DFT results

rev-vdW-DF2 predicts that Ru–(cyclic C(CHCH3)CHCHCHCHCH) fragment on the Ru(0001) surface has a shortest Ru_ads–Ru_surf distance of 2.37 Å, a minimum bond length from adsorbed-species carbon to surface ruthenium of 2.16 Å, a length of the Ru–C bond in the adsorbed state of 2.10 Å and a longest C-C bond length in the adsorbate of 1.52 Å.
r²SCAN on r²SCAN+rVV10 geometries gives a C atom (in C8H13Pt; bonded to H and 2 C, and to 3 Mo of the surface; one of 2 alike) of the adsorbed product of the step Pt(MeCp)Me3 → Pt(MeCp)Me2* + Me* on clean Mo(110) (at a coverage of 0.89/nm²) (remark: the product may have lower forms) a Q_Bader of C (ground state) of -0.43 e, a C Bader charge (core-hole state, incl. hole charge) of -1.18 e, a change in adsorbate Bader electron population from the ground state to the core-hole state (overestimates electron transfer) of 0.84 and an initial-state C 1s CLS range over like atoms (max − min) of 0.16 eV.
r²SCAN ΔSCF on r²SCAN+rVV10 geometries gives an N atom (bonded to 2 C and Zr; one of 2 alike) of intact adsorbed Zr(NMe2)4 on bare NiAl (110) substrate (at a coverage of 1.08/nm²) (remark: not checked against measurements) an initial-state part of the N 1s shift (relative to N bonded to 2 C and Zr in gaseous Zr(NMe2)4, after adding the adsorbate-free surface's work function) of 1.65 eV.
PBEsol predicts that the band of the P-P stretch of PH2 bonded to P (mixed with the motion of the slab's own bonds; one mode per cell) at the reacting site after the step PH3(g) + H* → PH2* + H2(g) (at a surface P atom; with one H on each dimer) on H-covered In0.5Ga0.5P(001)-2×2 (slab model with a cell area of 1.3 nm²) (remark: not checked against measurements; the product may have lower forms) has an integrated IR absorption intensity per cell, polarised along the surface normal of 0.0 km/mol.